First-principles data

Task: estimate the r2SCAN on HSE06 geometries result for the (Ba_Hf + Ta_Hf) complex in monoclinic hafnia [P21/c, #14] (charge 0, spin 1/2, about C1 symmetry, nucleus: Ba with 8 O at 2.41 to 3.28 Å, part of the defect, 4.42 Å from the atom with the most spin) (remark: this charge is never the stable one).
Answer: quadrupole coupling constant eQV_zz/h of ¹³⁷Ba -119 MHz and Voronoi atomic spin population ρ 0.024 electrons